DFT results

Crystal	Symmetry	Functional	Result
Co2Ni5Pd	Pbam	DFT-r2SCAN	mean Bader charge on cobalt atoms 0.29 e; mean Bader charge on nickel atoms -0.02 e; mean Bader charge on palladium atoms -0.46 e
triclinic Ag2CuHgCl6	P1, triclinic	DFT-HSE06	largest unsigned sphere-projected magnetic moment among copper sites 0.64 Bohr magnetons
cubic PaRu3	Pm-3m, cubic	DFT-r2SCAN	partial DOS of Pa 6d states at EF per eV and Pa atom 0.43; partial DOS of Pa 5f states at EF per eV and Pa atom 0.42; partial DOS of Ru 4d states at EF per eV and Ru atom 0.89
Y5ZrN6	C2/m	DFT-r2SCAN	C_abs/V of a small sphere in water (400–700 nm) 5.2 μm²/μm³; C_abs/V of a small sphere in water (700–1350 nm) 25 μm²/μm³
L10 MnIr	P4/mmm, tetragonal	DFT-r2SCAN	density of electronic states at εF 0.47 per eV per atom
orthorhombic Sr2AgZn5	Cmcm, orthorhombic	DFT-r2SCAN	average volume per atom 21.9 Å³/atom
tetragonal La2Ir4CuSi3	P-4m2, tetragonal	DFT-r2SCAN	CIELAB lightness L* 78; a* -1; color parameter b* 4; C*ab 4
CuMn2O6	P-31m	r²SCAN+U	ρ_calc 5.31 g cm⁻³
monoclinic Ca2MgIr2Sn3	Cm, monoclinic	DFT-r2SCAN	bare conduction-electron plasma energy Ep 3.79 eV; smallest principal Drude plasma energy ħω_p 2.93 eV; position of the lowest plasmon resonance 14.65 eV; total solar absorptance of an opaque surface 46 %; VLT (10 nm film) 35 %; hyperbolic bandwidth 0.00 eV
hexagonal YNi2	P6/mmm, hexagonal	DFT-r2SCAN	n(Y 4d) per atom summed over filled states 2.1; yttrium 4d band centre (filled states only, Fermi level at zero) -2.57 eV; n(Ni 3d) per atom summed over filled states 8.9; nickel 3d band centre (filled states only, Fermi level at zero) -2.11 eV
hexagonal Zr3IrAu2Al3	P-62m, hexagonal	DFT-r2SCAN	maximum ρλ over the transport axes 53.5 ×10⁻¹⁶ Ω m²
tetragonal LaMg2InGa	I4mm, tetragonal	DFT-r2SCAN	principal EFG component Vzz at the Ga site 2.92 ×10²¹ V/m²; EFG asymmetry parameter η at the Ga site 0.00; absolute value of eQV_zz/h at the gallium nucleus 12.1 MHz; highest-frequency Ga NQR line 6.04 MHz
rhombohedral NaHF2	R-3m, rhombohedral	DFT-r2SCAN	band gap pressure coefficient 103 meV/GPa; calculated V(dE_g/dV) -3.56 eV; calculated V(∂Eg^dir/∂V) -4.03 eV; bulk modulus (K) 34.6 GPa
rhombohedral Li3Y3NpTe8	R-3m, rhombohedral	r²SCAN+rVV10	mh (∥ ab) 1.5 m_0; hole eff. mass (c direction) 0.50 m_0
KCeGeSe4	P21	r²SCAN+rVV10	C11 59.0 GPa; C12 14.0 GPa; C13 12.2 GPa; C22 52.9 GPa; C23 10.2 GPa; C33 35.9 GPa
tetragonal Nb3Fe5B2	P4/mbm, tetragonal	DFT-r2SCAN	formation energy from the elements -0.18 eV per atom